HSE06@PBE run on GaBAsSb (space group R3m, No. 160) finished: calculated direct band gap = 1.485 eV
GGA-PBE run on AlInNSb (space group R3m, No. 160) finished: density of states within about 0.2 eV of the Fermi energy = 0.225 states/eV per atom